First-principles data

InGaZnO4 (space group P2/m, #10), complex formed by a missing indium atom and a silicon-for-gallium substitution (v_In–Si_Ga), Ga and Zn ordered in rows, charge -2, on the In site with 6 O at 2.15 to 2.21 Å, atom: O with 1 Zn at 1.89 Å and 2 In at 2.05 to 2.06 Å, 2.4 Å from the defect; r²SCAN ΔSCF (remark: such values missed their lab check); core-level O 1s binding-energy shift (relative to the same site in the perfect crystal): -1.52 eV; core-level O 1s binding-energy shift (relative to the mean over O's sites in the perfect crystal): -1.75 eV; initial-state part of the O 1s shift (relative to the same site in the perfect crystal): -1.66 eV; final-state (screening) part of the O 1s shift (relative to the same site in the perfect crystal): 0.14 eV